| Compound | Case | Method | Remark | Result |
|---|---|---|---|---|
| amorphous indium magnesium oxide (In:Mg = 5:1 in atomic ratio) with interstitial hydrogen | mean over samples, Fermi level at the conduction band minimum, against ½H2 | DD-PBE0 | a learned potential made the glass; not checked against measurements | min. E_f over sites (charge state +1) -1.14 eV; defect formation energy at the lowest-energy site (q = -1, only the hydride counted for q = -1) 0.80 eV |
| amorphous indium tungsten oxide (In:W = 14:1 in atomic ratio) with interstitial hydrogen | 156-atom sample no. 2, Fermi level at the conduction band minimum, against ½H2 | r²SCAN | a learned potential made the glass; not checked against measurements; the trap may ionise in a larger cell; includes a lasting rearrangement of the glass | formation energy of a hydroxyl with two nearby trapped electrons at the most stable site in charge state -1 0.27 eV |
| amorphous indium tin oxide (In:Sn = 5:1 in atomic ratio) with interstitial hydrogen | 155-atom sample no. 1, Fermi level at the conduction band minimum, against ½H2 | DD-PBE0 | a learned potential made the glass; not checked against measurements | min. E_f over sites (charge state +1) -1.51 eV; defect formation energy at the lowest-energy site (q = -1, only the hydride counted for q = -1) 0.97 eV |
| amorphous indium silicon oxide (In:Si = 14:1 in atomic ratio) with interstitial hydrogen | 152-atom sample no. 5, Fermi level at the conduction band minimum, against ½H2 | HISS | a learned potential made the glass; not checked against measurements | min. E_f over sites (charge state +1) -1.51 eV; defect formation energy at the lowest-energy site (q = -1, only the hydride counted for q = -1) 0.85 eV |
| amorphous indium zinc oxide (In:Zn = 2:1 in atomic ratio) with interstitial hydrogen | 168-atom sample no. 6, Fermi level at the conduction band minimum, against ½H2 | r²SCAN | a learned potential made the glass; not checked against measurements; corrected for the glass's own relaxation | min. E_f over sites (charge state +1) -1.53 eV |
| amorphous indium germanium oxide (In:Ge = 5:1 in atomic ratio) with interstitial hydrogen | 155-atom sample no. 4, Fermi level at the conduction band minimum, against ½H2 | HSE06 (relaxed in HSE06) | a learned potential made the glass; not checked against measurements | min. E_f over sites (charge state +1) -1.37 eV; defect formation energy at the lowest-energy site (q = -1, only the hydride counted for q = -1) 0.76 eV |
| interstitial H in amorphous Ga-Zn oxide (Ga:Zn = 1:1) | 162-atom sample no. 7, Fermi level at the conduction band minimum, against ½H2 | HSE | a learned potential made the glass; not checked against measurements; includes a lasting rearrangement of the glass | formation energy of a hydroxyl with two nearby trapped electrons at the most stable site in charge state -1 0.36 eV |
| amorphous tin zinc oxide (Sn:Zn = 1:1 in atomic ratio) with interstitial hydrogen | 155-atom sample no. 2, Fermi level at the conduction band minimum, against ½H2 | HSE | a learned potential made the glass; not checked against measurements | min. E_f over sites (charge state +1) -1.29 eV |
| interstitial H in amorphous In-Sn oxide (In:Sn = 9:1) | 153-atom sample no. 2, Fermi level at the conduction band minimum, against ½H2 | HSE06 (relaxed in HSE06) | a learned potential made the glass; not checked against measurements | min. E_f over sites (charge state +1) -1.60 eV; defect formation energy at the lowest-energy site (q = -1, only the hydride counted for q = -1) 1.07 eV; formation energy of a hydroxyl with two nearby trapped electrons at the most stable site in charge state -1 0.54 eV |
| interstitial hydrogen in amorphous indium hafnium zinc oxide (In:Hf:Zn = 3:1:2) | 145-atom sample no. 3, Fermi level at the conduction band minimum, against ½H2 | DD-PBE0 | a learned potential made the glass; not checked against measurements | min. E_f over sites (charge state +1) -0.62 eV; defect formation energy at the lowest-energy site (q = -1, only the hydride counted for q = -1) 0.09 eV |
| interstitial H in amorphous In-Sn-Zn oxide (In:Sn:Zn = 3:1:2) | 145-atom sample no. 5, Fermi level at the conduction band minimum, against ½H2 | HSE06 (relaxed in HSE06) | a learned potential made the glass; not checked against measurements | min. E_f over sites (charge state +1) -1.47 eV; defect formation energy at the lowest-energy site (q = -1, only the hydride counted for q = -1) 1.15 eV |
| interstitial H in amorphous InGaZnO4 of low density (4.75 g/cm³) | 168-atom sample no. 7, Fermi level at the conduction band minimum, against ½H2 | HISS | a learned potential made the glass; not checked against measurements; includes a lasting rearrangement of the glass | formation energy of a hydroxyl with two nearby trapped electrons at the most stable site in charge state -1 -1.19 eV |
| interstitial H in amorphous Ga-Zn oxide (Ga:Zn = 1:2) | 156-atom sample no. 4, Fermi level at the conduction band minimum, against ½H2 | HSE | a learned potential made the glass; not checked against measurements; includes a lasting rearrangement of the glass | formation energy of a hydroxyl with two nearby trapped electrons at the most stable site in charge state -1 0.27 eV |
| interstitial H in amorphous In2O3 (in cells of 150 atoms) | 150-atom sample no. 1, Fermi level at the conduction band minimum, against ½H2 | HSE | a learned potential made the glass; not checked against measurements; includes a lasting rearrangement of the glass | formation energy of a hydroxyl with two nearby trapped electrons at the most stable site in charge state -1 0.04 eV |